Simulation summary

We ran r2SCAN+rVV10 on 64ZnO·36SnO2 glass (remark: a learned potential made the glass; this method failed its lab check; its conductivities tend to be low) and found that its κ_AF at 300 K is 0.815 W m⁻¹ K⁻¹ and its thermal diffusivity at 300 K is 0.304 mm²/s.

When 27.4Bi2O3-47.1PbO-25.5BaO glass (mol%) is calculated with r2SCAN+rVV10 (remark: a learned potential made the glass; this method failed its lab check; its conductivities tend to be low), the κ_AF at 300 K is 0.341 W m⁻¹ K⁻¹ and the thermal diffusivity at 300 K is 0.203 mm²/s.

We ran r2SCAN+rVV10 on 58.7Al2O3-41.3SrO glass (mol%) (remark: a learned potential made the glass; this method failed its lab check; its conductivities tend to be low) and found that its κ_AF at 300 K is 0.957 W m⁻¹ K⁻¹ and its thermal diffusivity at 300 K is 0.442 mm²/s.

We ran r2SCAN+rVV10 on 37.3Al2O3-50.7SiO2-11.9B2O3 glass (mol%) (remark: a learned potential made the glass; this method failed its lab check; its conductivities tend to be low) and found that its κ_AF at 300 K is 0.931 W m⁻¹ K⁻¹ and its thermal diffusivity at 300 K is 0.466 mm²/s.